First-principles data

At the ωB97X-D3(BJ) level, gaseous W(PF3)4⁻ (doublet, anion of: tetrakis(trifluorophosphine)tungsten) shows a zero-point vibrational energy (ZPVE) of 1.140 eV. At the ωB97X-D3(BJ) level, gaseous LaH(OiPr)2⁻ (doublet, anion of: hydridodiisopropoxolanthanum) shows a zero-point vibrational energy (ZPVE) of 5.398 eV. At the ωB97X-D3(BJ) level, gaseous PH(NEt2)2 (name: bis(diethylamino)phosphine) shows a zero-point vibrational energy (ZPVE) of 7.944 eV. According to ωB97X-D3(BJ), gaseous TeH(NEt2)⁻ (doublet, in loosely held pieces, anion of: (diethylamido)hydridotellurium) has a zero-point vibrational energy (ZPVE) of 3.834 eV. According to ωB97X-D3(BJ), gaseous W(CO)5(CNMe)⁻ (doublet, in loosely held pieces, anion of: pentacarbonyl(methyl isocyanide)tungsten) has a zero-point vibrational energy (ZPVE) of 2.354 eV. According to ωB97X-D3(BJ), gaseous SnMe3(NiPr2)⁺ (doublet, cation of: (diisopropylamido)trimethyltin) has a zero-point vibrational energy (ZPVE) of 8.312 eV. According to ωB97X-D3(BJ), gaseous V(OH)(OEt)3 (name: triethoxo(hydroxo)vanadium) has a zero-point vibrational energy (ZPVE) of 6.163 eV. According to ωB97X-D3(BJ), gaseous SbH(NEtMe)2⁺ (doublet, cation of: bis(ethylmethylamido)hydridoantimony) has a zero-point vibrational energy (ZPVE) of 6.216 eV. At the ωB97X-D3(BJ) level, gaseous Co(CO)2(NO)(PMe3) (name: dicarbonyl(nitrosyl)(trimethylphosphine)cobalt) shows a zero-point vibrational energy (ZPVE) of 3.800 eV. At the ωB97X-D3(BJ) level, gaseous Co(iPr-amd)2⁻ (triplet, anion of: bis(N,N'-diisopropylacetamidinato)cobalt) (remark: the ion is at best metastable) shows a zero-point vibrational energy (ZPVE) of 13.237 eV. According to ωB97X-D3(BJ), gaseous Mg(OH)(acac)⁺ (doublet, cation of: (acetylacetonato)(hydroxo)magnesium) has a zero-point vibrational energy (ZPVE) of 3.384 eV. According to ωB97X-D3(BJ), gaseous Pd(MeCp)(allyl)⁻ (doublet, rearranged, anion of: (allyl)(methylcyclopentadienyl)palladium) has a zero-point vibrational energy (ZPVE) of 4.832 eV. At the ωB97X-D3(BJ) level, gaseous Ge(MeCp)2 (name: bis(methylcyclopentadienyl)germanium) shows a zero-point vibrational energy (ZPVE) of 6.074 eV. According to ωB97X-D3(BJ), gaseous BH(tBu)2⁺ (doublet, cation of: bis(tert-butyl)borane) has a zero-point vibrational energy (ZPVE) of 6.936 eV. At the ωB97X-D3(BJ) level, gaseous SbCl2(NHtBu) (name: (tert-butylamido)dichloroantimony) shows a zero-point vibrational energy (ZPVE) of 3.850 eV. According to ωB97X-D3(BJ), gaseous Fe(CO)3(thf) (name: tricarbonyl(tetrahydrofuran)iron) has a zero-point vibrational energy (ZPVE) of 3.904 eV.